{"compound": "monoclinic Ba3Bi2Se6", "space_group": "C2/m", "method": "r2SCAN+rVV10", "ρ [g/cm3]": 5.99, "E_hull (compound itself excluded from the hull) [meV per atom]": 50, "atomisation energy per atom [eV/atom]": 4.03}
{"compound": "monoclinic calcium strontium orthosilicate", "space_group": "P2_1/c", "measured": "SrCaSiO4 (α'L, Pna21): density 3.946 g/cm³ (X-ray density)", "method": "DFT (r2SCAN)", "ρ [g/cm3]": 3.92, "E_hull (compound itself excluded from the hull) [meV per atom]": 22, "atomisation energy per atom [eV/atom]": 6.12}
{"compound": "rhombohedral ZnTi4Se8I", "space_group": "R3m", "method": "r2SCAN+rVV10", "ρ [g/cm3]": 3.79, "E_hull (compound itself excluded from the hull) [meV per atom]": 108, "atomisation energy per atom [eV/atom]": 4.28, "D(E_F) [per eV per atom]": 0.34}
{"compound": "TiRe4Si5", "space_group": "Cmmm", "method": "DFT (r2SCAN)", "ρ [g/cm3]": 11.65, "E_hull (compound itself excluded from the hull) [meV per atom]": -19, "atomisation energy per atom [eV/atom]": 6.36}
{"compound": "cubic strontium peroxide", "space_group": "Pa-3", "measured": "SrO2 (tetragonal, I4/mmm): density 4.78 g/cm³ (298 K)", "method": "DFT (r2SCAN)", "ρ [g/cm3]": 4.17, "atomisation energy per atom [eV/atom]": 4.48}
{"compound": "monoclinic CsGaC9Te2", "space_group": "P2_1/c", "method": "r2SCAN+rVV10", "ρ [g/cm3]": 3.68, "E_hull (compound itself excluded from the hull) [meV per atom]": 44, "atomisation energy per atom [eV/atom]": 6.25, "D(E_F) [per eV per atom]": 0.01}
{"compound": "trigonal Y2AuAlO5", "space_group": "P31m", "method": "DFT (r2SCAN)", "ρ [g/cm3]": 6.49, "E_hull (compound itself excluded from the hull) [meV per atom]": 87, "atomisation energy per atom [eV/atom]": 6.32}
{"compound": "RhSF", "space_group": "P42/mmc", "method": "DFT (r2SCAN)", "ρ [g/cm3]": 5.89, "E_hull (compound itself excluded from the hull) [meV per atom]": 147, "atomisation energy per atom [eV/atom]": 4.16, "D(E_F) [per eV per atom]": 0.06}
{"compound": "tetragonal IrPt5ZnAl", "space_group": "P4/mmm", "method": "DFT (r2SCAN)", "ρ [g/cm3]": 17.88, "atomisation energy per atom [eV/atom]": 5.56, "D(E_F) [per eV per atom]": 0.54}
{"compound": "CsZr28Se30", "space_group": "Pmm2", "method": "DFT (r2SCAN)", "ρ [g/cm3]": 6.68, "E_hull (compound itself excluded from the hull) [meV per atom]": 26, "atomisation energy per atom [eV/atom]": 5.54, "D(E_F) [per eV per atom]": 0.18}
{"compound": "monoclinic palladium selenate", "space_group": "C2/c", "method": "r2SCAN+rVV10", "ρ [g/cm3]": 4.92, "E_hull (compound itself excluded from the hull) [meV per atom]": 96, "atomisation energy per atom [eV/atom]": 3.67}
{"compound": "Ba4Zr3TiS12", "space_group": "P21/c", "method": "r2SCAN+rVV10", "ρ [g/cm3]": 4.30, "E_hull (compound itself excluded from the hull) [meV per atom]": 18, "atomisation energy per atom [eV/atom]": 5.52}